DFT results

compound, symmetry, method, computed minimum direct band gap with spin-orbit coupling [eV]
ZrIBr, "P2₁/m, monoclinic", r2SCAN+rVV10, 0.35
IrSF, "R3m, rhombohedral", r2SCAN+rVV10, 1.81